First-principles data

According to r2SCAN meta-GGA, strontium molybdenum trioxide (Pnma, no. 62) has a largest local moment of 0.80 Bohr magnetons, a saturation magnetisation μ_0M_s of 0.00 T, an abs(P(E<sub>F</sub>)) of 0.00 % and an energetic preference for ferromagnetism over the lowest-lying alternative ordering of -110 meV per magnetic atom.
According to r²SCAN+rVV10, the (1 1 1) Zr<sub>2</sub>Au<sub>3</sub> surface (P4/nmm, no. 129) has a surface energy σ of 1.77 J m⁻².
At the r2SCAN meta-GGA level, the (1 1 0) Ta<sub>5</sub>GaSn<sub>2</sub> surface (I4/mcm, no. 140) shows a surface energy σ of 1.90 J m⁻².
According to GGA-PBEsol, LaY3O6 (Ia-3) has a calculated direct gap E<sub>g</sub>^dir of 4.05 eV.